Calculated properties

We ran r2SCAN+rVV10 on V(110) on HfO2(100) (polar orthorhombic hafnia structure) and found that its film–substrate separation is 1.32 Å.
When hexagonal BN(0001)/hexagonal Al5C3N(0001) is calculated with r2SCAN+rVV10 with HSE06 band edges, the valence band discontinuity ΔE_v (positive if higher in BN) is -2.15 eV and the conduction band discontinuity ΔE_c (positive if higher in BN) is 1.07 eV.
When the In0.8125Ga0.1875As0.6875P0.3125/In0.3125Al0.6875As0.9375P0.0625 interface grown on InP(001) is calculated with HSE06+SOC, the conduction band discontinuity ΔE_c (positive if higher in In0.3125Al0.6875As0.9375P0.0625) is 0.781 eV, the valence band discontinuity ΔE_v (positive if higher in In0.8125Ga0.1875As0.6875P0.3125) is 0.222 eV, the calculated bandgap of In0.8125Ga0.1875As0.6875P0.3125 is 0.728 eV and the calculated bandgap of In0.3125Al0.6875As0.9375P0.0625 is 1.73 eV.
When monoclinic HfO2(10-1) grown on monoclinic As2Se3(010) is calculated with r2SCAN+rVV10, the work of separation (WoS) is 0.620 J m⁻², the minimum atom–atom distance between film and substrate is 1.87 Å and the interface dipole Δ is -0.631 eV.